DFT results

Crystal; Case; Functional; Remark; E_ads of the reactant (negative if bound) [eV]; Product energy relative to the separated reactants [eV]
bare α-quartz SiO2(0001), closed by siloxane bridges; "etch step (*O)2SiF2 + HCl(g) → (*O)SiClF2 + *OH (HCl breaking the Si-O back bond; once the site has reacted with 2 HF), 1.44 nm² cell"; HSE06-D3(BJ)//r2SCAN+rVV10 with a ωB97M-V cluster correction; not checked against measurements; -0.24; 0.26